Computed values

| Crystal | Method | Remark | Result |
|---|---|---|---|
| Bi diffusion within the Σ5 symmetric tilt grain boundary with (210) boundary plane and [001] tilt axis in fcc Ir | DFT-PBEsol | the same calculation in r2SCAN missed its lab check | relative stability of substitutional Bi (energy above the lowest-energy Bi state there) 0.40 eV; energy of the Bi_Ir–V_Ir pair relative to the most stable Bi state there 0.00 eV; energy of interstitial or interstitialcy Bi above the most favourable Bi configuration there 2.23 eV |
| Bi diffusion in bulk Rh | RPBE | the same calculation in r2SCAN missed its lab check | relative stability of substitutional Bi (energy above the lowest-energy Bi state there) 0.00 eV; energy of the Bi_Rh–V_Rh pair relative to the most stable Bi state there 1.12 eV |